3C-SiC in F-43m, F on C's site, 3C polytype, charge +2, spin 1/2, about C3v symmetry, nucleus: Si with 1 F at 1.82 Å and 3 C at 1.83 Å, 3.54 Å from the atom with the most spin
functional: DD-PBE0 on HSE06 geometries
remark: probably depends on the cell's size
spin density integrated over the atom's Voronoi cell: 0.035 electrons

diamond cubic Si in Fd-3m, Au on Si's site next to interstitial O, charge 0, spin 1/2, about Cs symmetry, nucleus: Si with 1 O at 1.62 Å, 2 Si at 2.33 Å and 1 Au at 2.42 Å, 3.99 Å from the atom with the most spin
functional: PBEsol on HSE06 geometries
spin density integrated over the atom's Voronoi cell: 0.014 electrons

monoclinic hafnium oxide, Mg-vacancy pair (Mg_{Hf}–Vac_{O}), charge -1, spin 1/2, on the O site with 3 Hf at a mean 2.08 Å, about C1 symmetry, nucleus: Hf with 6 O at 2.03 to 2.23 Å, with the most spin
functional: PBEsol on HSE06 geometries
spin density integrated over the atom's Voronoi cell: 0.319 electrons

β-silicon nitride, O-P pair (O_{N}–P_{Si}), charge -1, spin 1/2, on the N site with 3 Si at a mean 1.73 Å, about C1 symmetry, nucleus: P with 2 N at 1.74 to 1.76 Å, part of the defect and with the most spin
functional: r²SCAN on HSE06 geometries
remark: this charge is never the stable one
spin density integrated over the atom's Voronoi cell: 0.566 electrons

alpha-quartz silica in P3221, vanadium substituting for Si, charge 0, spin 1/2, about C2 symmetry, nucleus: Si with 4 O at 1.61 to 1.62 Å, 3.18 Å from the atom with the most spin, mean of 2 alike
functional: DD-PBE0 on HSE06 geometries
spin density integrated over the atom's Voronoi cell: 0.002 electrons